Computed values

Within r2SCAN, glassy Al-Si-P-Ti-O (cation ratio Al:Si:P:Ti = 40:25:20:15) (remark: a learned potential made the glass) is found to have an ε(0) of 5.89. Within r2SCAN+rVV10, glassy Sn-W-Ge-O (cation ratio Sn:W:Ge = 66:18:16) (remark: a learned potential made the glass) is found to have a mass density (ρ) of 5.955 g/cm³, a modulus of elasticity in tension of 82.7 GPa, a cation coordination number (mean) of 5.43, an average bond length of 1.988 angstrom and a formation energy per atom (E_form) of -1.80 eV per atom. Within r2SCAN with HSE06's shift, amorphous Sb32Ge10Se58 (remark: a learned potential made the glass) is found to have an index of refraction at 1550 nm of 3.177. glassy germanium-antimony-tellurium (21 at.% Ge, 26 at.% Sb and 53 at.% Te) was studied in r2SCAN with HSE06's shift (remark: a learned potential made the glass; this method failed a lab check: Tauc gap, between like materials), where its computed Tauc gap energy ET equals 0.511 eV. Within r2SCAN+D3, amorphous Ge40Se40.2Te19.8 (remark: a learned potential made the glass) is found to have a formation energy per atom (ΔEf) of -0.0999 eV per atom. glassy germanium-antimony-selenium (38 at.% Ge, 19 at.% Sb and 43 at.% Se) was studied in r2SCAN+rVV10 (remark: a learned potential made the glass), where its mass density (ρ) equals 5.045 g/cm³, its modulus of elasticity in tension equals 29.9 GPa, its average CN equals 2.98, its average bond length equals 2.552 angstrom and its formation energy per atom (E_form) equals -0.0762 eV per atom. glassy Ta-Si-Hf-O (cation ratio Ta:Si:Hf = 51:35:14) was studied in r2SCAN with HSE06's shift (remark: a learned potential made the glass), where its computed Tauc gap energy ET equals 4.98 eV and its index of refraction at 633 nm equals 1.865. glassy Hf19.3Al18.6O53.4N8.7 was studied in r2SCAN+rVV10 (remark: a learned potential made the glass), where its mass density (ρ) equals 7.092 g/cm³, its modulus of elasticity in tension equals 171 GPa, its cation coordination number (mean) equals 5.46, its average bond length equals 1.999 angstrom and its formation energy per atom (E_form) equals -3.20 eV per atom. glassy IGZO (In:Ga:Zn = 35:33:32) was studied in r2SCAN (remark: a learned potential made the glass), where its ε(0) equals 13.9. glassy Sn-Ga-W-O (cation ratio Sn:Ga:W = 71:15:14) was studied in r2SCAN+rVV10 (remark: a learned potential made the glass), where its mass density (ρ) equals 6.383 g/cm³, its modulus of elasticity in tension equals 109 GPa, its cation coordination number (mean) equals 5.64, its average bond length equals 2.019 angstrom and its formation energy per atom (E_form) equals -1.84 eV per atom. glassy IGZO (Zn:Ga:In = 62:31:7) was studied in r2SCAN+rVV10 (remark: a learned potential made the glass), where its mass density (ρ) equals 5.522 g/cm³, its modulus of elasticity in tension equals 94.4 GPa, its cation coordination number (mean) equals 4.31, its average bond length equals 1.965 angstrom and its formation energy per atom (E_form) equals -1.72 eV per atom. glassy Zn-Sn-Zr-O (cation ratio Zn:Sn:Zr = 53:39:8) was studied in r2SCAN with HSE06's shift (remark: a learned potential made the glass), where its index of refraction at 633 nm equals 2.057.